We ran DFT-LDA on Al2BiLaO6 in Imm2 (+3% uniaxial strain along [100]) and found that its strain-induced change in total energy is 9.352 meV/atom and its σ (uniaxial, tension positive) is 8.745 GPa.
When CNVW3 in Imm2 (-3% biaxial strain in the (010) plane) is calculated with PET-MAD-S 1.6 (machine-learned potential), the strain-induced change in total energy is 46.34 meV/atom and the direction-averaged in-plane stress σip (positive for tension) is -22.63 GPa.
When tellurium trioxide in R-3c (-3% biaxial strain in the (11-20) plane) is calculated with r2SCAN meta-GGA, the strain-induced change in total energy is 23.71 meV/atom and the direction-averaged in-plane stress σip (positive for tension) is -11.53 GPa.
When Al2In2NP3 in Pmm2 (+1.5% uniaxial strain along [010]) is calculated with GFN1-xTB (tight binding), the strain-induced change in total energy is 1.223 meV/atom and the σ (uniaxial, tension positive) is 1.250 GPa.
We ran rigid-ion Morse (force field) on magnesium metastannate in P21/m (-0.8% uniaxial strain along [010]) and found that its strain-induced change in total energy is 0.562 meV/atom and its σ (uniaxial, tension positive) is -1.730 GPa.
We ran PBEsol+D3(BJ) on zincblende indium(III) nitride (-4.5% biaxial strain in the (110) plane) and found that its strain-induced change in total energy is 47.09 meV/atom and its direction-averaged in-plane stress σip (positive for tension) is -10.57 GPa.
When MgSeTe2Zn2 in Imm2 (+6.75% shear strain between [100] and [010]) is calculated with DFT (PBEsol), the strain-induced change in total energy is 4.741 meV/atom and the shearing stress (τ) is 0.820 GPa.
When Cd2STe in P-4m2 (+3.6% uniaxial strain along [100], other dimensions held) is calculated with DFT (PBEsol), the strain-induced change in total energy is 8.271 meV/atom and the σ (uniaxial, tension positive) is 2.595 GPa.
When Al4InN2P3 in R3m (+3% biaxial strain in the (10-10) plane, other dimensions held) is calculated with DFT (PBEsol), the strain-induced change in total energy is 22.33 meV/atom and the direction-averaged in-plane stress σip (positive for tension) is 6.524 GPa.
We ran r2SCAN meta-GGA on ζ′-Au5Sn (+1.5% uniaxial strain along [0001], other dimensions held) (remark: doubtful: the k-mesh, or the interpolation on it, may be too coarse) and found that its strain-induced change in total energy is 2.150 meV/atom and its σ (uniaxial, tension positive) is 2.476 GPa.
When hafnium dioxide in Pca21 (-0.5% uniaxial strain along [100]) is calculated with PET-OMAD-S (machine-learned potential), the strain-induced change in total energy is 0.294 meV/atom and the σ (uniaxial, tension positive) is -1.685 GPa.
When Be3Hg2ZnS6 in P3m1 (-1.2% biaxial strain in the (0001) plane) is calculated with DFT (PBEsol), the strain-induced change in total energy is 2.186 meV/atom and the direction-averaged in-plane stress σip (positive for tension) is -1.626 GPa.
When ZrGeO4 in I41/amd (+1% biaxial strain in the (001) plane) is calculated with rigid-ion Morse (force field), the strain-induced change in total energy is 3.606 meV/atom and the direction-averaged in-plane stress σip (positive for tension) is 4.817 GPa.
We ran DFT (PBEsol) on Al5N2P3 in R3m (-2.4% uniaxial strain along [11-20], other dimensions held) and found that its strain-induced change in total energy is 5.226 meV/atom and its σ (uniaxial, tension positive) is -4.494 GPa.
We ran AM05 on chalcopyrite cadmium germanium arsenide (-1.5% uniaxial strain along [110]) and found that its strain-induced change in total energy is 1.485 meV/atom and its σ (uniaxial, tension positive) is -1.200 GPa.
We ran PBEsol+D3(BJ) on silicon carbide in Cmmm (-0.8% biaxial strain in the (001) plane) and found that its strain-induced change in total energy is 1.690 meV/atom and its direction-averaged in-plane stress σip (positive for tension) is -2.340 GPa.